DFT results

| formula | symmetry | system | theory | result |
|---|---|---|---|---|
| BaPt3 | R-3m | -1.5% uniaxial strain along [11-20] | HSE06 | density of states within about 0.2 eV of the Fermi level 0.305 states/eV per atom; mean Fermi velocity 7.919 10⁵ m/s; energy relative to the unstrained cell 4.908 meV/atom; uniaxial stress, positive in tension -4.167 GPa |
| NiAs-type niobium(II) sulfide | - | - | BLYP | density of states within about 0.2 eV of the Fermi level 0.753 states/eV per atom; mean Fermi velocity 4.865 10⁵ m/s |
| TiAl3-type NbGa3 | - | +1.6% uniaxial strain along [001] | HSEsol | density of states within about 0.2 eV of the Fermi level 0.101 states/eV per atom; energy relative to the unstrained cell 3.427 meV/atom; uniaxial stress, positive in tension 4.429 GPa |
| MoAgNi2 | Pmm2 | on the lattice of MoRuNi2 | PBEsol | density of states within about 0.2 eV of the Fermi level 1.111 states/eV per atom; mean Fermi velocity 2.244 10⁵ m/s; Drude plasma energy (mean over directions) 4.179 eV; resistivity times mean free path, ρλ (mean over directions) 8.835 10⁻¹⁶ Ω m² |
| W2GaC | R3m | - | HSE06 | density of states within about 0.2 eV of the Fermi level 0.443 states/eV per atom; mean Fermi velocity 6.034 10⁵ m/s |
| AuIn2 | P4/nmm | - | r2SCAN+SOC | density of states within about 0.2 eV of the Fermi level 0.351 states/eV per atom |
| ScHfMo4 | F-43m | at 10 GPa | HSE06 | density of states within about 0.2 eV of the Fermi level 0.561 states/eV per atom |
| Pd3In | Pm-3m | +1.5% biaxial strain in the (111) plane | PBEsol | density of states within about 0.2 eV of the Fermi level 0.837 states/eV per atom; mean Fermi velocity 3.458 10⁵ m/s; energy relative to the unstrained cell 5.891 meV/atom; mean in-plane stress, positive in tension 3.868 GPa |
| K2WOCl5 | I4mm | on the lattice of Rb2WOCl5 | BLYP | density of states within about 0.2 eV of the Fermi level 0.438 states/eV per atom |
| Co2ZrGe2 | I4/mmm | +1.6% biaxial strain in the (110) plane | LDA (VWN) | density of states within about 0.2 eV of the Fermi level 0.682 states/eV per atom |
| TaNi5 | P-62m | - | r²SCAN | density of states within about 0.2 eV of the Fermi level 0.756 states/eV per atom |
| Ti2VSn | P4/mmm | on the lattice of Ti2TaSn | r2SCAN+rVV10 | density of states within about 0.2 eV of the Fermi level 0.822 states/eV per atom; mean Fermi velocity 2.997 10⁵ m/s |
| Ti3VC2P2 | P3m1 | - | HSE06 | density of states within about 0.2 eV of the Fermi level 0.325 states/eV per atom |
| HfTaGaC | P-3m1 | +0.5% biaxial strain in the (11-20) plane | r²SCAN | density of states within about 0.2 eV of the Fermi level 0.279 states/eV per atom; energy relative to the unstrained cell 0.828 meV/atom; mean in-plane stress, positive in tension 1.804 GPa |
| V3CuN | Pm-3m | on the lattice of Co3CuN | LDA | density of states within about 0.2 eV of the Fermi level 0.889 states/eV per atom |
| BaPtZn2Ge | I4mm | - | optB88-vdW | density of states within about 0.2 eV of the Fermi level 0.430 states/eV per atom |
| Ti4NiAl | I422 | - | LDA | density of states within about 0.2 eV of the Fermi level 1.384 states/eV per atom |
| LaPt3Zn2 | P6/mmm | - | vdW-DF-cx | density of states within about 0.2 eV of the Fermi level 0.367 states/eV per atom |
| RuAl3 | Cmcm | on the lattice of NiAl3 | BLYP | density of states within about 0.2 eV of the Fermi level 0.393 states/eV per atom |
| CdHfSb | P4/nmm | - | r²SCAN | density of states within about 0.2 eV of the Fermi level 0.401 states/eV per atom |
| SrCaIr2Si2 | P4mm | - | HSE12s+SOC | density of states within about 0.2 eV of the Fermi level 0.422 states/eV per atom |
| BaNi3 | R-3m | -1% uniaxial strain along [0001] | OFR2 | density of states within about 0.2 eV of the Fermi level 0.864 states/eV per atom; mean Fermi velocity 2.925 10⁵ m/s; energy relative to the unstrained cell 1.015 meV/atom; uniaxial stress, positive in tension -1.297 GPa |
| WCoAl5 | P4/mmm | - | HSE06 | density of states within about 0.2 eV of the Fermi level 0.494 states/eV per atom |
| SnSiC | P-3m1 | - | PBEsol | density of states within about 0.2 eV of the Fermi level 0.135 states/eV per atom |